Simulation summary

transition-state theory on rev-vdW-DF2//r2SCAN+rVV10 run on amorphous Al2O3 with 7.2 OH per nm², reaction nPrCOOH → C4H7O2* + H* (by O-H scission; nPrCOOH = butanoic acid), 1.11 nm² cell, gas at 10 Pa (remark: this method missed its lab check on sticking probabilities; one patch of a glass that a learned potential made; the product can fall back, so it assumes a further step that takes 1 s; the slab has a lower form; with estimated vibrations) finished: base-10 logarithm of the per-site net rate in s⁻¹ at 150 °C, assuming no competing reactions = -1.2, base-10 logarithm of the per-site net rate in s⁻¹ at 250 °C, assuming no competing reactions = -2.5, base-10 logarithm of the per-site net rate in s⁻¹ at 350 °C, assuming no competing reactions = -4.4, base-10 logarithm of the per-site net rate in s⁻¹ at 450 °C, assuming no competing reactions = -5.8
optB88-vdW//rev-vdW-DF2 run on NH adlayer on the Hf/N-terminated HfN(100) surface, slab cell with a surface area of 1.03 nm² (remark: not checked against measurements; the surface itself rearranges; the program warned about an electronic state) finished: E_f per adsorbate at 3.9 nm⁻² (average, referenced to NH3(g) and H2(g)) = -0.42 eV
rev-vdW-DF2//r2SCAN+rVV10 run on Si(111) with one H bonded to every outermost Si atom, etch step (*Si)Si(OH)3 + OH(g) → *Si• + Si(OH)4(g) (OH• breaking the last Si-Si back bond; once the site has reacted with 2 H2O), 1.15 nm² slab cell (remark: not checked against measurements) finished: reaction energy from the separated reactants to the separated products = -3.56 eV
B2GP-PLYP-D3(BJ)//ωB97X-D3(BJ) run on gas-phase dissociative electron attachment e⁻ + MgMeCl → MgCl + CH3⁻ (remark: not checked against measurements) finished: thermochemical onset at 0 K = 2.68 eV
r2SCAN on r2SCAN+rVV10 geometries run on a free-standing (001) film of 6 cation layers cut from polar orthorhombic (Pca21) Hf0.5Zr0.5O2, polar axis c, Hf and Zr in alternate planes, at -1.5% biaxial strain, bare, faces named by its polarization as cut (remark: not checked against measurements; the film left that phase as it relaxed, and what it became depends on the search) finished: surface excess energy per unit area, averaged over both sides and referenced to the equally strained crystal = 1.416 J/m2, energy with respect to strain-free monoclinic bulk (P21/c) = 463.7 meV per cation, vacuum level offset ΔE_vac (positive polar face minus negative polar face) = 0.00 eV
r2SCAN+rVV10 run on a 6-atom Fe cluster on bare TiN(111), ending in Ti, lowest form found, unreacted with the surface (remark: this method missed its lab check; the slab's magnetism may be an artefact; its magnetic state differs between methods) finished: energy gain per atom on clustering of isolated adatoms (positive if clustering is favourable) = 0.41 eV, E_(N−1) + E_1 − E_N (adsorbed clusters and isolated adatom) = 0.55 eV, ΔE per atom relative to bulk metal = 0.53 eV, E_b/n relative to isolated gas-phase atoms (positive = bound) = 4.36 eV, fragmentation energy, N → 4 + 2 atoms, both fragments adsorbed = 0.85 eV, fragmentation energy, N → 3 + 3 atoms, both fragments adsorbed = 0.62 eV
PBEsol on r2SCAN geometries run on pentatitanium trisilicide (Ti5Si3) in P63/mcm, no. 193, Co diffusing by the vacancy mechanism, substitutional on the Ti site, paired with a Ti vacancy, chemical potentials limited by the elemental phases or spontaneous vacancy formation, competing compounds neglected (remark: the same calculation in r2SCAN missed its lab check; diffusion in real samples may be far faster) finished: Q with thermal equilibrium vacancies (Ti-rich limit) = 5.54 eV, Q with thermal equilibrium vacancies (Si-rich limit) = 4.20 eV
rev-vdW-DF2 with HSE06 band edges run on B4 zinc(II) oxide, substitutional Rh impurity at the Zn site, each chemical potential set to the energy per atom of the pure element (remark: not checked against measurements) finished: defect formation energy with E_F halfway between the VBM and CBM = 3.90 eV, most stable charge state with the Fermi level at midgap = 2 e
rev-vdW-DF2 on r2SCAN+rVV10 geometries run on one S atom on free-standing pristine monolayer h-BN (remark: r2SCAN+rVV10 missed the one such barrier measured; bonds of the sheet break open; the atom probably desorbs more easily than it passes; partly strain, at r2SCAN+rVV10's lattice constant) finished: barrier to cross the sheet from the site where it first adsorbs = 6.26 eV
ωB97M-V//ωB97X-D3(BJ) run on gaseous W(iPr)Cl4, name: tetrachloro(isopropyl)tungsten (remark: not checked against measurements; a ground state's spin is unsure) finished: first adiabatic ionization energy = 8.15 eV
transition-state theory on rev-vdW-DF2//r2SCAN+rVV10 run on unpassivated InAs(110) surface, reaction HfCl4 → HfCl3* + Cl* (dissociative adsorption), in-plane supercell area 1.57 nm² (remark: r2SCAN+rVV10 missed its lab check on barriers) finished: log10(rate/s⁻¹) per free site from the gas at 1 Torr, 300 °C = 4.3, log10(rate/s⁻¹) per free site from the gas at 1 Torr, 400 °C = 3.8, log10 of the surface reaction rate constant in s⁻¹, starting from the adsorbed state, at 100 °C = 5.8, log10 of the surface reaction rate constant in s⁻¹, starting from the adsorbed state, at 200 °C = 7.3, log10 of the surface reaction rate constant in s⁻¹, starting from the adsorbed state, at 300 °C = 8.2, log10 of the surface reaction rate constant in s⁻¹, starting from the adsorbed state, at 400 °C = 8.9
LDA run on antiparallel bilayer of SnS2 on GaSe sliding from AbbA BaC to AbbA CbA stacking, sites labeled bottom to top, uppercase for anions and lowercase for cations, strained to the same lattice parameter (remark: not checked against measurements) finished: lattice constant = 3.664 Å, electrostatic potential step change (top − bottom, in vacuum) = 0.6 mV, magnitude of ΔP_2D/2 on switching (out-of-plane dipole per unit area) = 0.003 pC/m, sliding barrier (out of AbbA CbA stacking) = 19.71 meV per unit cell, sliding barrier per area (out of AbbA CbA stacking) = 1.695 meV/Å², sliding barrier (out of AbbA BaC stacking) = 16.85 meV per unit cell
PBEsol run on N-doped tetragonal (P42/nmc) ZrO2 with N on 3.12% of anion sites and charge-compensating O vacancies on 1.56% of O sites, coherent with the polar phase's (001) plane at -2% biaxial strain, in its own energetically preferred orientation, Zr32O61N2 simulation cell (remark: the same calculation in r2SCAN+rVV10 missed its lab check) finished: mean static dielectric constant at fixed strain = 44.4, static relative permittivity perpendicular to the film (constant strain, fourfold axis normal to the film) = 20.9, smallest eigenvalue of the static ε_r tensor at zero strain change = 20.9, intermediate principal low-frequency dielectric constant at constant strain, ionic plus electronic = 49.9, largest principal static dielectric constant at fixed strain = 62.4
optB88-vdW//r2SCAN+rVV10 run on bare Ru(0001) slab, reaction MoO2Cl2 → MoO2Cl* + Cl* at a full inhibitor layer of butylphosphonic acid (bound by BuPO3H2 → PC4H10O3* + ½ H2; 5.7 per nm²), in-plane cell area 1.57 nm² (remark: not checked against measurements; an inhibitor lifts off the surface, over an unknown barrier; includes a rearrangement of the surface; the inhibitors move aside, over an unknown barrier; the reference layer relaxed to a lower form; the top may be a constrained point on the way into the layer) finished: transition-state level, with the zero of energy at the separated reactants = -0.26 eV
HSE06 run on monoclinic hafnium dioxide in P21/c, no. 14, substitutional N impurity at the O site complexed with a H interstitial defect, at the O site with 3 Hf neighbors (average distance 2.08 Å), spin moment 0 μB in the +2 charge state and 1 μB in the +1 charge state (remark: a lower electronic state was found; one charge is never the lowest (negative U); the carrier changes its orbital on the way; one vibration describes it poorly; such barriers missed their lab check, and real ones can be far lower) finished: Marcus electron-capture barrier, q = +2 = 0.02 eV
PBEsol on r2SCAN+rVV10 geometries run on Si on the Al site at the 180° domain boundary on the (10-10) plane in wurtzite AlN, zigzag IDB*, ε_xx = ε_yy = +4% with z along the polar axis, charge q = +1, 1 defect per 94 Å² of domain wall (remark: not checked against measurements; uncorrected for its images' field, which can attract the wall) finished: defect binding energy at the domain wall, where positive values favour binding = 0.061 eV, magnitude of the defect energy difference between the two domains = 0.000 eV